At the r2SCAN meta-GGA level, rhombohedral Ga3Rh4Si (R3, #146) shows a volume of 13.8 Å3/atom.
According to r2SCAN+rVV10, Fe2Al2S5 (P2/c) has a crystal density of 3.18 g/cm³ and a cohesive energy of 4.50 eV/atom.
According to HSE06 hybrid DFT, tetragonal Cd3Sr5 (I4/mcm, #140) has a calculated band-gap energy of 0.00 eV.
According to r2SCAN meta-GGA, a cubic Cr2MgSe4(110) slab (Fd-3m, #227) has an E_surf of 0.82 J m-2.
At the r2SCAN meta-GGA level, monoclinic dithallium triselenide (C2/c, #15) shows a magnetization M of 0.00 μB per atom.
According to HSE06 hybrid DFT, NiTeO4 (P21/c) has a magnetization M of 0.00 μB per atom.
According to r2SCAN meta-GGA, monoclinic Ba2YB2O6Cl (P21/m, #11) has a bulk modulus of 76 GPa.
At the r2SCAN meta-GGA level, an orthorhombic In2Ag2Ba(011) slab (Pnma, #62) shows an E_vac − EF of 2.83 eV.